Simulation summary

indium cobalt fluoride (InCoF<sub>6</sub>) (space group #148) / DFT (LDA) (remark: doubtful: it includes the strain energy of another functional's geometry) / ΔH<sub>f</sub> -2.24 eV atom⁻¹
HfZrPtTe<sub>4</sub>S<sub>2</sub> (space group #8) / OFR2 / electronic DOS in a window of about ±0.4 eV centered on the Fermi energy 0.339 states/eV per atom
Cd3Zn2Se2Te3 (space group Imm2) / DFT-HSE06 / average volume per atom 30.1 Å^3/atom
Ga2Al2N3P (space group P3m1) / DFT-r2SCAN (remark: without LO-TO splitting) / ω<sub>max</sub>(Γ) 746 cm⁻¹
body-centered cubic Li, +2.4% uniaxial strain along [001], other dimensions held / OFR2 / calculated bandgap energy 0.00 eV [expt.: unstrained Li (bcc, Im-3m): band gap = 0 eV (a metal, no gap)]
rhombohedral WS<sub>2</sub>, -1.2% uniaxial strain along [1-100] / SCAN+rVV10 / strain energy 2.094 meV atom⁻¹ / axial stress under uniaxial loading (tensile positive) -2.974 GPa
CoInSn<sub>4</sub> intermetallic (space group #123) / DFT-PBEsol / average volume per atom 24.1 Å^3/atom
GaB<sub>3</sub>P<sub>4</sub> (space group #8) / DFT (LDA) / average volume per atom 13.4 Å^3/atom
lanthanum sulfide (La<sub>2</sub>S<sub>3</sub>) (space group #70) / DFT-PBEsol / total (electronic + ionic) dielectric constant 15.7 [expt.: La2S3 (γ, Th3P4-defect structure, I-43d): static permittivity = 17.2]
Y2MoAl3 (space group R-3m), on the lattice of Sc2MoAl3 / DFT (LDA) / electronic DOS in a window of about ±0.2 eV centered on the Fermi energy 0.702 states/eV per atom
B<sub>3</sub>PAsSb (space group #156), +0.8% uniaxial strain along [0001] / DFT-HSE06 / calculated E<sub>g</sub> (direct) 2.296 eV
SbNTe (space group #14) / HSE06+D3(BJ) / ΔH<sub>f</sub> 0.09 eV atom⁻¹